First-principles data

GeScSbTe₄ [R3m] | HSE06 hybrid DFT | calculated electronic band gap: 0.48 eV
CaMg₉Fe₂ [P6/mmm] | DFT (PBEsol) | heat of formation: 0.17 eV per atom
SnF₂ (stannous fluoride) [P4₁2₁2], (001) slab, 15.0 Å film | PET-OMAD-S (machine-learned potential) | surface energy per unit area: 0.28 J/m²
(010) MnP-type chromium phosphide surface [Pnma], 7.5 Å film | DFT (PBEsol) (remark: doubtful) | calculated electronic band gap: 0.00 eV
BaSrSnTiO₆ [Pmmm] | DFT (PBEsol) | volume: 13.0 Å^3/atom
ordered W₀.₅Mo₀.₅Te₂ [Cm], 2D sheet, 2 layers | PBE0@PBE (remark: doubtful) | electron affinity (EA): 3.06 eV
CdH2 [Fm-3m], (111) surface, 11.7 Å film | r2SCAN meta-GGA (remark: doubtful: the cells may differ in a second way, such as a distortion that only some of them made, so their differences needn't come from the stated change) | workfunction: 3.83 eV
WMo₂S₃Se₃ [Cm], 2D sheet, 2 layers | optB86b-vdW (remark: doubtful) | electron affinity (EA): 3.94 eV
Ta₃Ge₅Si [C2], neutral vacant tantalum site (Va_{Ta}) (next to 9 Ge and 1 Si), 27-atom cell | r²SCAN+D3(BJ) | electronic DOS in a window of about ±0.4 eV centered on the Fermi energy: 0.313 states/eV per atom
YScN2 [C2/m] | DFT (PBEsol) | heat of formation: -1.91 eV per atom
vacancy-ordered double perovskite rubidium hexachloroplatinate [Fm3̄m], selenium dopant on a chlorine site (Se_{Cl}), 16.7% Se | PBEsol0 | calculated largest energy gap near the Fermi level: 0.903 eV | calculated HOMO-LUMO gap: 0.000 eV | M_tot per cell: 1 Bohr magnetons | maximum spin magnetic moment on a single atom: 0.554 Bohr magnetons
HfO₂ (hafnia) [P4₂/nmc], (100) slab, 5.3 Å film | PBE0@PBE | calculated electronic band gap: 4.86 eV; vs expt.: bulk HfO2 (phase not stated): band gap 5.65 eV (indirect)